DFT results

ωB97X-D3(BJ) gives the product complex of the gas-phase silylation Ru(CH3)Cp(CO)2 + SiH4 → Ru(SiH3)(CH3)(CO)2 + CpH (spin multiplicity 1) a H-C bond distance (bond that forms during the reaction) of 1.10 angstrom and a MBO of the H–C bond that forms in the reaction of 0.95.

ωB97M-V//r²SCAN+rVV10 predicts that the reaction Ru(EtCp)* + H2 → RuH(EtCp)* + H* (with that H on an atom that held the fragment) on amorphous Si3N4 with 4.3 NH2 and 4.3 NH per nm², carrying the product of N-H* + Ru(EtCp)(dmpd) → N-Ru(EtCp)* + Hdmpd (simulation cell cross-section 1.16 nm²) (remark: not checked against measurements; its edge-sharing tetrahedra may be unusually reactive; one patch of a glass that a learned potential made; the precursor's own reaction is doubtful; the reference surface relaxed to a lower form; the slab has a lower form) has an adsorbed-product state energy with respect to the isolated reactants of -0.47 eV.

rev-vdW-DF2 predicts that Al-terminated γ-TiAl(110) with one Ti atom replaced by Ru at a depth of 1.3 Å (indexed on the four-atom unit cell) (remark: this method missed its lab check on pure metals) has an E_f(Ru_Ti) with respect to solid Ru and Ti of -0.41 eV and a ΔE_seg (this site minus the equivalent site at 4.2 Å depth) of -0.44 eV.

r²SCAN+rVV10 gives HfCl4 adsorbed on a full inhibitor layer of 1-hexene (bound by BuCHCH2 → C6H11* + ½ H2; 3.4 per nm²), less one molecule per cell, on bare W(110) slab (simulation cell cross-section 1.48 nm²) (remark: it binds more strongly between the inhibitors) a shortest distance from the molecule's Hf to an inhibitor's C of 3.52 angstrom, an elevation of the precursor's Hf above the highest non-hydrogen atom of the undisturbed layer of 0.0 angstrom and a net molecular charge in the adsorbed state (Bader partitioning) of -0.05 e.

r²SCAN+rVV10 predicts that the polar Pca2₁ phase of HfO2 with 6.25 cat.% Y and compensating vacancies on 1.56% of O sites (film orientation (111), biaxial strain +3%, alloy model: one Hf30Y2O63 SQS, domain state: single, tensor axes: 1 = long axis, 3 = P direction from the fluorite reference) has a C33 (clamped-ion) of 423 GPa.

r²SCAN+rVV10//rev-vdW-DF2 predicts that CH3CCHCCH(ads) → CH3CCHC(ads) + CH(ads) on mixed-terminated (Ni/Si) NiSi(111) (remark: the same calculation in rev-vdW-DF2 missed its lab check) has an energy barrier for the surface reaction from the adsorbed initial state of 1.75 eV.

PBE0-D3(BJ)//ωB97X-D3(BJ) predicts that the gas-phase dissociative electron attachment e⁻ + Ga(NMe2) → Ga⁻ + NMe2 (remark: not checked against measurements; an atom's spin-orbit lowering may be too small) has a reaction threshold energy from thermochemistry at 0 K of 2.67 eV.

harmonic transition-state theory on r²SCAN+rVV10//rev-vdW-DF2 gives the reaction Ir(acac)3* → Ir(CH3C(O)CC(CH3)O)(acac)2* + H* on Ir(111) precovered with 15.5 Si per nm² (1.61 nm² cell, acac: acetylacetonate) (remark: the same calculation in rev-vdW-DF2 missed its lab check on clean surfaces' barriers; an adsorbed state may be short-lived) a log₁₀(k_−1/s⁻¹), reverse step, per site with θ = 1 for each reacting adsorbate, T = 300 °C of -13.8.

LDA gives the polar Pca2₁ phase of HfO2 with 6.25 cat.% Sc and compensating vacancies on 1.56% of O sites (film orientation (111), biaxial strain -1%, alloy model: one Hf30Sc2O63 SQS, domain state: single, tensor axes: 1 = long axis, 3 = P direction from the fluorite reference) (remark: not checked against measurements) an elastic tensor component C44 of 91 GPa, an elastic tensor component C55 of 98 GPa and an elastic tensor component C66 of 136 GPa.

r²SCAN ΔSCF on HSE06 geometries gives a C atom (bonded to 3 Si at 1.78 to 1.79 Å; 0.0 Å from the defect's centre; 0.8 Å into the 4H-SiC from the interface at the C face (000-1) of 4H-SiC) at a C dangling bond (backed by three Si) (charge -1; 0.8 Å into the 4H-SiC from the interface at the C face (000-1) of 4H-SiC) in a stack of SiO2 on the polar planes of SiC (4H polytype, model 2) (remark: atoms' shifts narrowly missed their lab check; one small model of the interface) a ΔEB(C 1s) relative to the mean EB inside the 4H-SiC without the defect of -2.18 eV.

ωB97M-V/SMD//B3LYP-D4 with no outer waters and a literature proton hydration energy gives the dissociation of [GaCl2(H2O)4]⁺ into [GaCl2(OH)(H2O)2], H2O and H⁺ in water (remark: this method missed its lab check; the method's mean absolute error on like measurements is 4.1 log units) a pK_a at 25 °C of -1.8 and a standard Gibbs free energy of reaction at 25 °C of -10.2 kJ/mol.

r²SCAN+rVV10 predicts that CF/RuAl(110), clean surface (not dissociated, surface concentration 1.00E14 cm-2) (remark: this method missed its lab check; at best metastable, as a reacted form is lower in r2SCAN+rVV10) has a binding energy to the surface (negative if bound) of -5.39 eV.

vdW-DF2 predicts that TiBr4 on unpassivated CoSi2(111), Si-Co-Si trilayer-terminated (not dissociated, surface concentration 0.91E14 cm-2) (remark: not checked against measurements; partly dissociated, with a bond stretched by over 18%; at best metastable, as a reacted form is lower in r2SCAN+rVV10) has a binding energy to the surface (negative if bound) of -0.10 eV.

RPBE//r²SCAN+rVV10 predicts that the reaction Si(SiH3)4(g) → Si(SiH3)3* + SiH3* (dissociative adsorption) at two neighbouring rebonded atoms at a step's foot (bare Si and bare Si) on 2×1-reconstructed Si(001) with rebonded SB steps, otherwise H-terminated (periodic surface cell, 4.73 nm²) (remark: not checked against measurements) has a reactant adsorption energy (negative if bound) of 0.42 eV and a ΔE_rxn from the separated reactants to the product of -1.50 eV.

r2SCAN predicts that an In atom (with a share of the trapped electrons; neighbours O at 2.12, 2.25, 2.27 and 2.64 Å; nearest metal In at 3.19 Å; 2.48 Å from the defect) at interstitial H (charge -1; as a hydroxyl; nearest metals In at 2.5 Å, Zn at 2.6 Å, In at 2.7 Å, In at 2.7 Å and In at 3.0 Å) in amorphous In-Ga-Zn oxide (In:Ga:Zn = 4:1:1) (remark: not checked against measurements; a learned potential made the glass; it may ionize in a larger cell; metals trap two of the electrons, and in HSE06 such forms are almost never as stable as charge +1; without the cell's charged background, about 0.2 eV higher per unit of positive charge; with the core hole its sign may differ) has an initial-state In 1s binding energy relative to the average for indium in the defect-free film of 0.09 eV and an initial-state contribution to the In 1s binding energy shift, referenced to the same atom with no defect present of -0.31 eV.

B3LYP-D4/C-PCM gives the third transition state in the aqueous cleavage of the Si-O bond of Si(OSiH3)F2-OSiH3 (a cluster model of SiO2) by water (helped by H2PO4⁻) (3 further explicit waters, etchant at 1 mol/L, associative path; at this point: H transfer) a Si–O_LG distance (LG: leaving group) of 1.841 angstrom and an imaginary frequency magnitude of 610 cm⁻¹.

transition-state theory on HSE06-D3(BJ)//r²SCAN+rVV10 gives the reaction Si-H* + Ru(EtCp)2 → Si-Ru(EtCp)* + EtCpH (Ru(EtCp)2 = bis(ethylcyclopentadienyl)ruthenium) on SiC (4H polytype, (0001) surface, one H bound to each top Si) (in-plane cell area 0.98 nm², pressure of the gas 10 Pa) (remark: r2SCAN+rVV10 missed its lab check on sticking probabilities; a lower path may exist; crowded by its periodic images; on the hexagonally stacked one of this polytype's two terraces; the saddle covers only part of the step; the saddle may be that of another motion) a log10 of the site-normalized net reaction rate in s⁻¹ at 150 °C, with competing channels neglected of -33.6, a log10 of the site-normalized net reaction rate in s⁻¹ at 250 °C, with competing channels neglected of -27.3, a log10 of the site-normalized net reaction rate in s⁻¹ at 350 °C, with competing channels neglected of -22.9 and a log10 of the site-normalized net reaction rate in s⁻¹ at 450 °C, with competing channels neglected of -19.8.

RPBE ΔSCF on r²SCAN+rVV10 geometries predicts that an N atom (bonded to H, C and N) of intact adsorbed 1,2,4-triazole on Cu(111) (clean surface) (surface coverage 1.14 nm⁻²) (remark: not checked against measurements) has a core-level N 1s binding-energy shift (relative to N bonded to H, C and N in gaseous triazole, after adding the adsorbate-free surface's work function) of -1.61 eV.

r²SCAN + dilute-defect thermodynamics gives a scandium-on-aluminum antisite defect in Al3Sc (scandium trialuminide) (Pm-3m, No. 221) (remark: not checked against measurements) an effective formation energy at 300 °C in the stoichiometric crystal of 1.77 eV, an E_f^eff (300 °C, 0.2 at.% excess Al) of 3.47 eV and an E_f^eff (300 °C, 0.2 at.% excess Sc) of 0.00 eV.

scalar-relativistic PBE0 gives an isolated pair of neutral Cd and La atoms (lowest electronic state found, relative to the separate atoms) (remark: not checked against measurements) a V(r = 0.35 Å) of 9731.3 eV, a V(r = 0.4 Å) of 6792.8 eV, a V(r = 0.45 Å) of 4876.0 eV, a V(r = 0.5 Å) of 3585.0 eV, a V(r = 0.6 Å) of 1985.7 eV and a V(r = 0.7 Å) of 1164.3 eV.

PBEsol on HSE06 geometries predicts that tungsten on the titanium site in rutile titanium dioxide (charge +1, spin 1/2, about D2h symmetry, nucleus: Ti with 6 O at 1.94 to 2.00 Å, 3.6 Å from the atom with the most spin, mean of 4 alike) has a spin density integrated over the atom's Voronoi cell of 0.025 electrons.

transition-state theory on r²SCAN+rVV10 predicts that the reaction Br* + H* → HBr(g) (recombinative desorption) at the two atoms of one dimer (Ge-Br and Ge-H) on (2×1)-reconstructed Si(001) slab with the remaining surface sites capped by Cl atoms (slab area 2.36 nm² per cell) (remark: this method missed its lab check on barriers; the products lie above the transition state) has a log10 of the barrier-crossing rate constant (k in s⁻¹) at 400 °C of 0.3, a log10 of the barrier-crossing rate constant (k in s⁻¹) at 600 °C of 3.3, a log10 of the barrier-crossing rate constant (k in s⁻¹) at 800 °C of 5.2 and a log10 of the barrier-crossing rate constant (k in s⁻¹) at 1000 °C of 6.5.

LDA gives polar orthorhombic (Pca2_1) ZrO2, Y on 6.25% of cation sites, Sc on 6.25% of cation sites, compensating O vacancies on 3.12% of O sites (fully relaxed Zr28Y2Sc2O62 supercell, one special quasi-random structure) (remark: a more distorted form of the stress-free polar phase is lower) a mean strain-clamped static permittivity, electronic plus ionic of 30.2, a static dielectric constant along the long a axis at fixed strain of 21.5, a static dielectric tensor component ε22 at constant strain of 26.4 and an εc at fixed strain (static, polar axis) of 42.5.

RPBE on r²SCAN geometries gives aluminum diffusing by the vacancy mechanism in HfN (hafnium nitride) (Fm-3m, No. 225) (on the Hf sublattice, in a pair with one Hf vacancy) (remark: not checked against measurements) a solute–vacancy binding energy (positive = attractive) of 0.24 eV.

CCSD(T)//ωB97X-D3(BJ) predicts that the gas-phase dissociative ionization e⁻ + SiMeF2 → SiMeF⁺ + F + 2 e⁻ (remark: not checked against measurements) has a reaction threshold energy from thermochemistry at 0 K of 14.03 eV.

PBEsol on r²SCAN geometries gives an extra Mo atom in porous organosilicate glass (SiCOH) with two methyl groups to three Si (charge 0, mean over cells) (remark: not checked against measurements; the glass is a bond-switching model; a saddle is unconfirmed) a migration energy barrier to a distance of 10 Å, referenced to the lowest site of 2.77 eV.

B2GP-PLYP-D3(BJ)//ωB97X-D3(BJ) predicts that the PbOF + F⁺ + 2e⁻ channel in the electron ionization of gas-phase PbOF2 (remark: not checked against measurements) has a reaction threshold energy from thermochemistry at 0 K of 19.55 eV.

HISS predicts that one F atom replacing one O atom in amorphous In-Ga-Zn oxide (In:Ga:Zn atomic ratio 3:1:1) (Fermi energy set to the CBM, with respect to ½F2 and ½O2) (remark: a learned potential made the glass; not checked against measurements; some sites trap no further electrons) has a site-to-site standard deviation of the formation energy in charge state +1 of 0.40 eV.

r2SCAN gives a Ti atom (bonded to 5 N at 1.99 to 2.25 Å and 1 O at 2.06 Å; bonded to the added N; in the electrode's outer plane) at interstitial N (1.2 Å outside the electrode's outer plane) in a stack of TiN(001)/a-HfO2/TiN(001) MIM structure with 5.2 added oxygen atoms per nm² (remark: one small model of the interface; the stack has a lower, rebuilt form; includes a wider rearrangement of the stack) a q_Bader(Ti) in the ground state of 2.01 e.

r²SCAN+rVV10 gives a single Cr adatom on freestanding graphene with one C vacancy, lattice expanded 4% in both in-plane directions (at its adsorption site) a Bader charge of Cr of 1.24 e, an atomic moment of chromium by Hirshfeld analysis of 2.47 μB, a net spin moment of 2 μB and a shortest chromium–carbon distance of 1.87 angstrom.

PBEsol gives monolayer NbOBr2 in the NbOI2 structure (biaxially strained by -2%, initialized in a polar state and then relaxed) (remark: not checked against measurements; it has no polar well) a vacuum-aligned VBM (upper-side vacuum) of -5.665 eV and a CBM vs. vacuum (top surface) of -4.932 eV.

PBEsol on r²SCAN+rVV10 geometries predicts that the 180° domain wall on (10-10) in wurtzite Al0.917Ga0.083N (the zigzag inversion boundary IDB*, one random arrangement of 216 sites) (remark: not checked against measurements) has a wall energy of 257 mJ/m² and a mean barrier for uniform one-step translation of the domain wall without kinks or nuclei of 511 mJ/m².